DFT results

Formula	Symmetry	Case	Method	Remark	Result
beta-Mn-type Al2CMo3	-	-	LDA	-	density of electronic states g(E) within roughly 0.4 eV on either side of the Fermi level 0.669 states/eV per atom
B2La5N4O2	P-1	-	HSE	-	density of electronic states g(E) within roughly 0.4 eV on either side of the Fermi level 0.194 states/eV per atom
Hf3Nb3Si2	R-3	-	GGA-PBEsol	-	density of electronic states g(E) within roughly 0.4 eV on either side of the Fermi level 1.014 states/eV per atom
Ti	P6/mmm	substitutional lithium (14-fold site), 5.56% Li doping	GGA-PBEsol	-	density of electronic states g(E) within roughly 0.4 eV on either side of the Fermi level 1.123 states/eV per atom
CuGe2Mn2	P2/c	arsenic dopant on a germanium site (6-fold site), substituted fraction x = 1/12	LDA	-	density of electronic states g(E) within roughly 0.4 eV on either side of the Fermi level 0.573 states/eV per atom; near-E_F spin polarization -4.28 %; total magnetization of the cell 22.23 μ_B; largest local spin magnetic moment μ_spin 2.238 μ_B
As3Mo3Rb2	P-6m2	-	BEEF-vdW	-	density of electronic states g(E) within roughly 0.4 eV on either side of the Fermi level 0.567 states/eV per atom
Bi2O2Te	I4/mmm	iron dopant on a bismuth site, substituted fraction x = 1/10	GGA-PBEsol	-	density of electronic states g(E) within roughly 0.4 eV on either side of the Fermi level 0.202 states/eV per atom; near-E_F spin polarization -40.51 %; total magnetization of the cell 4.553 μ_B; largest local spin magnetic moment μ_spin 3.512 μ_B
AlCaIr2Nb	I-4m2	-	LDA	-	density of electronic states g(E) within roughly 0.4 eV on either side of the Fermi level 0.734 states/eV per atom
CrFeY2	R3m	vanadium dopant on a chromium site, substituted fraction x = 1/7	HSE	-	density of electronic states g(E) within roughly 0.4 eV on either side of the Fermi level 0.795 states/eV per atom
W2B	I4/mcm	Y substituting for W, 1 in 16	HISS	-	density of electronic states g(E) within roughly 0.4 eV on either side of the Fermi level 0.354 states/eV per atom
Cr3Mn2V3	Pmmm	neutral vacancy on the vanadium sublattice (site 3 of 3), 32-site supercell	r²SCAN	-	density of electronic states g(E) within roughly 0.4 eV on either side of the Fermi level 0.724 states/eV per atom
MoNbS8Sn2	Pmm2	neutral antisite molybdenum on the tin sublattice (site 1 of 2), 24-site supercell	r2SCAN+rVV10	-	density of electronic states g(E) within roughly 0.4 eV on either side of the Fermi level 0.429 states/eV per atom
Ba2S2Se2Ta	I4/mmm	neutral antisite sulfur on the selenium sublattice, 35-site supercell	r2SCAN+rVV10	-	density of electronic states g(E) within roughly 0.4 eV on either side of the Fermi level 0.365 states/eV per atom
Al6Mo2ScTi7	C2	-	GGA-PBEsol	doubtful: the average over energy may be far from the value at the Fermi level itself, and can even change the other way	density of electronic states g(E) within roughly 0.4 eV on either side of the Fermi level 0.751 states/eV per atom
WFe2Al	P4/mmm	Sn substituting for Al, 1 in 8	r²SCAN	doubtful: the cells may be in different spin or electronic states, so their differences needn't come from the stated change	density of electronic states g(E) within roughly 0.4 eV on either side of the Fermi level 0.693 states/eV per atom
NiSi2	Fm-3m	-	GGA-PBEsol	-	density of electronic states g(E) within roughly 0.4 eV on either side of the Fermi level 0.292 states/eV per atom
AgTi12Zn3	P4/mmm	copper dopant on a zinc site (site 2 of 2), substituted fraction x = 1/6	GGA-PBEsol	-	density of electronic states g(E) within roughly 0.4 eV on either side of the Fermi level 1.333 states/eV per atom
Hf2TaSnS8	P3m1	neutral Sn-on-Hf antisite (site 1 of 2), 48-atom cell	TASK	doubtful: the average over energy may be far from the value at the Fermi level itself, and can even change the other way	density of electronic states g(E) within roughly 0.4 eV on either side of the Fermi level 0.161 states/eV per atom
C3Hf2OZr2	R-3m	-	HISS	-	density of electronic states g(E) within roughly 0.4 eV on either side of the Fermi level 0.237 states/eV per atom
Ir3Ni7	C2/m	neutral H interstitial, 30-atom cell	mBEEF	-	density of electronic states g(E) within roughly 0.4 eV on either side of the Fermi level 1.438 states/eV per atom
Pd6Sn2Te	P-62m	-	r2SCAN+SOC	-	density of electronic states g(E) within roughly 0.4 eV on either side of the Fermi level 0.350 states/eV per atom
AlY2Zn	P4/mmm	neutral hydrogen at an interstitial site, 32-site supercell	GGA-PBEsol	-	density of electronic states g(E) within roughly 0.4 eV on either side of the Fermi level 0.602 states/eV per atom
Pt9ZnIn2	P4/mmm	Ga substituting for In, 1 in 4	r²SCAN	-	density of electronic states g(E) within roughly 0.4 eV on either side of the Fermi level 0.680 states/eV per atom
Fe2MnSi	Fm-3m	indium dopant on an iron site, 25% In doping	GGA-PBEsol	-	density of electronic states g(E) within roughly 0.4 eV on either side of the Fermi level 0.970 states/eV per atom; near-E_F spin polarization 14.83 %; total magnetization of the cell 6.042 μ_B; largest local spin magnetic moment μ_spin 2.760 μ_B
CaIrSn	P31m	neutral vacancy on the iridium sublattice (next to 6 Ca and 3 Sn), 27-site supercell	HSE	-	density of electronic states g(E) within roughly 0.4 eV on either side of the Fermi level 0.364 states/eV per atom
CuNi14Pt	Amm2	neutral vacancy on the nickel sublattice (site 5 of 7), 48-site supercell	r²SCAN	-	density of electronic states g(E) within roughly 0.4 eV on either side of the Fermi level 1.124 states/eV per atom; near-E_F spin polarization -71.38 %; total magnetization of the cell 30.25 μ_B; largest local spin magnetic moment μ_spin 0.849 μ_B
ordered HfTa0.5Nb1.5C3	P-3m1	neutral vacancy on the niobium sublattice (site 2 of 2), 48-site supercell	GGA-PBEsol	-	density of electronic states g(E) within roughly 0.4 eV on either side of the Fermi level 0.285 states/eV per atom
Co2RhSc2Sn2	Cm	-	GGA-PBEsol	-	density of electronic states g(E) within roughly 0.4 eV on either side of the Fermi level 0.640 states/eV per atom; mixing energy relative to Sc2Rh3Sn2 and Sc2Co3Sn2 in the R3m structure 6.295 meV per atom
InOSr3	Pm-3m	-	AM05	-	density of electronic states g(E) within roughly 0.4 eV on either side of the Fermi level 0.637 states/eV per atom
C2Nb4SSn	P-6m2	neutral vacancy on the tin sublattice, 32-site supercell	r2SCAN+rVV10	-	density of electronic states g(E) within roughly 0.4 eV on either side of the Fermi level 0.432 states/eV per atom
Co8FeNi3	P-31m	neutral antisite nickel on the cobalt sublattice (next to 8 Co, 1 Fe and 3 Ni), 36-site supercell	r²SCAN	-	density of electronic states g(E) within roughly 0.4 eV on either side of the Fermi level 0.811 states/eV per atom; near-E_F spin polarization -64.07 %; total magnetization of the cell 56.97 μ_B; largest local spin magnetic moment μ_spin 2.857 μ_B
Mg14NbCu	P-6m2	neutral Mg vacancy (next to 10 Mg and 2 Nb), 48-atom cell	HSE	-	density of electronic states g(E) within roughly 0.4 eV on either side of the Fermi level 0.392 states/eV per atom